| Formula | Symmetry | Method | Elastic constant C33 [GPa] | Elastic constant C44 [GPa] | Hill-averaged Poisson ratio | Isotropic aggregate VP [km/s] | Isotropic aggregate VS [km/s] | θD from elastic constants [K] |
|---|---|---|---|---|---|---|---|---|
| Mg2S4SeZn3 | I-4m2, tetragonal | PBE0 | 90.77 | 33.80 | 0.325 | 5.402 | 2.753 | 329.7 |